Calculated properties

Cs3H2F (space group P-3m1), neutral Li interstitial, 24-atom cell
functional: MGGAC
total magnetization of the cell: 1 Bohr magnetons
largest on-site spin moment: 0.027 Bohr magnetons

Ba2MnO3 (space group C2/c, no. 15), lanthanum substituting for barium (site 2 of 2), 1/8 substitution
functional: r2SCAN+rVV10
remark: not the ground state
total magnetization of the cell: 19 Bohr magnetons
largest on-site spin moment: 3.988 Bohr magnetons

hexagonal YGaO3 (space group P6_3cm, no. 185), beryllium substituting for gallium, 1/6 substitution
functional: r2SCAN+D3(BJ)-ATM
total magnetization of the cell: 1 Bohr magnetons
largest on-site spin moment: 0.595 Bohr magnetons

baddeleyite-type TiO2, arsenic substituting for titanium, 12.5% As-doped
functional: r²SCAN
remark: doubtful
total magnetization of the cell: 0.929 Bohr magnetons

ordered BiSbS1.5Se1.5, silicon substituting for antimony (6-fold site) in a sheet, 1/12 substitution
functional: r²SCAN
remark: doubtful
total magnetization of the cell: 1 Bohr magnetons

Ca4Al6O13 (space group I-43m), Fe substituting for Al, 1 in 12
functional: PBEsol
total magnetization of the cell: 5 Bohr magnetons
largest on-site spin moment: 3.683 Bohr magnetons

ordered Hf0.25Zr0.75SSe (space group P1, no. 1), neutral selenium vacancy (site 4 of 4), calculated in a cell of 24 atoms
functional: rVV10
remark: doubtful: it relaxed to a cell whose proportions differ from the given one's by over 8%
total magnetization of the cell: 1.003 Bohr magnetons
largest on-site spin moment: 0.121 Bohr magnetons

spinel ZnGa2O4, rhenium substituting for gallium, 6.25% Re-doped
functional: PBEsol
remark: doubtful: the moment doesn't fit the electron count, so bands are partly filled on this k-mesh
total magnetization of the cell: 2.518 Bohr magnetons
largest on-site spin moment: 1.447 Bohr magnetons